Computed values

[ωB97X-D3(BJ)] gaseous Pt(CO)2(py)⁺, doublet, cation of: dicarbonyl(pyridine)platinum: shortest centre–ligand Pt–C bond distance = 1.929 angstrom, center-to-ligand d_max(Pt–C) = 1.989 angstrom, Pt–N distance = 2.090 angstrom, C–Pt–C angle = 99 deg, smallest ∠(C–Pt–N) = 98 deg, maximum bond angle θ(C-Pt-N) = 163 deg